GGA-PBEsol predicts that the (10-10) surface plane of trigonal In6NiMgSr2 (P-3m1) (12.0-Å-thick slab) (remark: doubtful) has an electronic density of states near the Fermi level (within about 0.2 eV) of 0.553 states/eV per atom. TM gives a slab cut parallel to the (100) plane of InPt4 (~9 Å thick ({310} of the parent cubic lattice), outermost Pt replaced by Pd) an electronic density of states near the Fermi level (within about 0.2 eV) of 0.812 states/eV per atom. MS-B86bl gives the (10-10) surface plane of hexagonal Al6Ga2Fe (P-62m) (12.1-Å-thick slab) an electronic density of states near the Fermi level (within about 0.2 eV) of 0.327 states/eV per atom, a spin polarisation in the vicinity of the Fermi level of 1.54 % and a max. atomic spin moment m_s of 1.040 μ_B. MS-PBEl predicts that the (10-10) surface of Pd6SnSb2 (P-62m) (19.3 Å film) has an electronic density of states near the Fermi level (within about 0.2 eV) of 0.365 states/eV per atom.